Computed values

Compound & Case & Functional & Remark & Energy of the heaped or upright form less the flat-lying form [eV] \\
\hline
adsorbed gold cluster of 5 atoms on clean TiC(100) & unreacted with the surface & r2SCAN+rVV10 & this method missed its lab check & -0.49 \\
a 6-atom Bi cluster on Ta(110) & unreacted with the surface & r2SCAN+rVV10 & this method missed its lab check; a larger cell may hold a lower, longer shape & 5.17 \\
Zn_5 on clean α-Al2O3(0001) & unreacted with the surface & DFT (PBEsol) & the same calculation in r2SCAN+rVV10 missed its lab check; the flat form isn't level & 0.11 \\
a 5-atom Ni cluster on bare ZrN(100) & unreacted with the surface & RPBE & the same calculation in r2SCAN+rVV10 missed its lab check; the flat form isn't level & -0.58 \\
6-atom nickel cluster supported on bare β-Mo2N(001) & unreacted with the surface & r2SCAN+rVV10 & this method missed its lab check; the slab's magnetism may be an artefact & 0.83 \\
a 5-atom Sn cluster on bare MgO(100) & unreacted with the surface & DFT (PBEsol) & the same calculation in r2SCAN+rVV10 missed its lab check; the flat form isn't level & -0.26 \\
Ag_3 on NH-terminated TiN(111), NH filling every site of the next N layer & unreacted with the surface & RPBE & the same calculation in r2SCAN+rVV10 missed its lab check; an idealized termination & 0.52 \\
a 4-atom Ir cluster on W(110) & unreacted with the surface & r2SCAN+rVV10 & this method missed its lab check & 3.12 \\
Sn_3 cluster adsorbed on the α-cristobalite SiO2(101) surface at a coverage of 4.9 single silanols/nm² & unreacted with the surface & DFT (PBEsol) & the same calculation in r2SCAN+rVV10 missed its lab check; may include a change of the surface itself; the flat form isn't level & -0.01 \\
Cu_3/θ-TaN(0001):NH (1 ML, on the next N sites) & unreacted with the surface & r2SCAN+rVV10 & this method missed its lab check; a lower flat form between the capping groups may have been missed; the program warned about an electronic state; the slab's magnetism may be an artefact; an idealized termination & -2.37 \\
tungsten cluster containing 5 atoms, supported on aluminum(111) & unreacted with the surface & RPBE & the same calculation in r2SCAN+rVV10 missed its lab check; rests on an intact structure that is metastable against reacting with the surface & -0.03 \\
W cluster with 5 atoms on a free-standing MoS2 single layer containing V_S at one in 16 top S sites & unreacted with the surface & r2SCAN+rVV10 & this method missed its lab check; rests on an intact structure that is metastable against reacting with the surface; the flat form isn't level & -2.51 \\
iridium cluster (n = 5) on a monolayer WSe2 support & unreacted with the surface & DFT (PBEsol) & the same calculation in r2SCAN+rVV10 missed its lab check & -1.80 \\
Ta_6 cluster on the bare buckled-dimer Si(100) surface in its p(2×2) cell & unreacted with the surface & DFT (PBEsol) & the same calculation in r2SCAN+rVV10 missed its lab check; an atom lies within the surface; a larger cell may hold a lower, longer shape; rests on an intact structure that is metastable against reacting with the surface; the flat form isn't level & 0.31 \\
tungsten cluster (n = 5) on a monolayer MoSe2 support & unreacted with the surface & DFT (PBEsol) & the same calculation in r2SCAN+rVV10 missed its lab check & -2.57 \\
5-atom tungsten cluster supported on bare β-Si3N4(0001) & unreacted with the surface & DFT (PBEsol) & the same calculation in r2SCAN+rVV10 missed its lab check; an atom lies within the surface; the surface is metastable, as it has a lower form; the flat form isn't level & 0.00 \\